Calculated properties

| crystal | system | functional | remark | result |
|---|---|---|---|---|
| the aqueous equilibrium [Fe(OH)3(H2O)]⁻ ⇌ [Fe(OH)4]²⁻ + H⁺ | - | PBE0-D3(BJ)/SMD//B3LYP-D4 with no outer waters and a literature proton hydration energy | the same calculation in ωB97M-V/SMD missed its lab check; the method's mean absolute error on like measurements is 4.1 log units | acidity constant pK_a at 25 °C 18.6 |
| the aqueous equilibrium [Mn(HO2)(H2O)5]²⁺ ⇌ [Mn(O2)(H2O)4]⁺ + H2O + H⁺ | ligand, in any protonation state: peroxide | ωB97M-V/SMD//B3LYP-D4 with 12 explicit outer waters | this method missed its lab check; the method's mean absolute error on like measurements is 1.6 log units; spin-contaminated | acidity constant pK_a at 25 °C 1.9; standard reaction free energy ΔG° at 25 °C 11.0 kJ/mol |